Computed values

According to DFT (PBEsol), the (0 0 1) surface plane of Ag4Pt7 (space group C2/m) (6.7 Å film) has a work function of 5.61 eV.
According to hybrid DFT (HSE06), the (11-20) surface of Co4PdNi (space group P3m1) (7.6 Å film) (remark: doubtful: the run may have ended in a false, metastable or unconverged electronic or spin state) has a work function of 4.43 eV.